When a (001) surface slab of MnAlGe (~12 Å thick, outermost Al replaced by Ga) is calculated with DFT (PBE), the E_vac − EF is 4.90 eV. We ran DFT (PBE) on a neutral O interstitial defect in RhPb2 (I4/mcm) (24-atom simulation cell) and found that its mean density of states in a window of roughly ±0.4 eV centred on EF is 0.545 states/eV per atom. We ran DFT (PBEsol) on a neutral missing O atom (2-fold site) in γ-Ca3P2O8 (52-atom cell, chemical potentials of the pure elements) and found that its formation energy is 4.77 eV. We ran PET-MAD-S 1.6 (machine-learned potential) on Ge substituting for Ga (site 1 of 3) in Ga3Al5N8 (Cm) (1 in 6) and found that its substitution energy is 0.68 eV. When YAlGe (100) (Cmcm) (4.1 Å slab) is calculated with DFT (PBE), the E_vac − EF is 3.55 eV. When In4AlAs2Sb3 (11-20) (R3m) (9.0 Å slab) is calculated with DFT (r2SCAN), the ionization potential is 4.98 eV. We ran AM05 on orthorhombic ZnSiN2 (100) (Pna21) (5.2 Å slab) and found that its E_vac − E_CBM is 3.06 eV. When In4AlGaPAs5 (Cm) is calculated with DFT (PBEsol), the mixing energy relative to In4Ga2PAs5 and In4Al2PAs5 in the Cm structure is 0.466 meV atom⁻¹. We ran DFT (r2SCAN) on Si5C3Ge2 (100) (C2) (15.3 Å slab) (remark: doubtful: the cells may differ in a second way, such as a distortion that only some of them made, so their differences needn't come from the stated change) and found that its calculated Eg is 0.52 eV. We ran DFT (PBEsol) on a neutral missing Y atom in AgYO2 (P63/mmc) (32-atom simulation cell) and found that its mean radial shift ⟨Δr⟩ of the defect's first neighbours (negative if inward) is 0.260 Å and its largest atomic shift in the host crystal is 0.260 Å. We ran hybrid DFT (HSE06) on VSnS4 (C2/m) and found that its calculated Eg is 0.00 eV. When a two-dimensional (2D) nanosheet of Si2Ge2H is calculated with HSE06@PBE, the E_vac − E_CBM is 3.63 eV. When Rb4Ca3CdCl12 (Im-3m) is calculated with DFT-LDA, the formation energy is -2.23 eV/atom. When a neutral O interstitial in SnSiO4 (Cmmm) (24-atom cell, chemical potentials of the pure elements) is calculated with r2SCAN+D3(BJ) (remark: doubtful: it includes the strain energy of another functional's geometry), the formation energy is 1.84 eV. We ran DFT (r2SCAN) on Co-site Fe (site 2 of 7) in Rh3Co7 (P3m1) (14.3% Fe doping) and found that its mean density of states in a window of roughly ±0.4 eV centred on EF is 0.961 states/eV per atom, its DOS spin polarization near EF is -42.61 %, its total spin magnetic moment of the cell is 15.81 μ_B and its highest spin magnetic moment among all atomic sites is 2.922 μ_B. We ran DFT-LDA on Zr3C2 (0001) (R-3c) (8.0 Å slab) and found that its calculated Eg is 0.00 eV.